crystal & space group & system & functional & remark & formation energy with Fermi level in mid gap [eV] & most stable charge with Fermi level in mid gap [e] \\
\hline
wurtzite BeO & P63mc & Na on Be's site, with the pure elements as reservoirs & r²SCAN with HSE06 band edges & not converged with the cell's size; not checked against measurements & 3.85 & -1 \\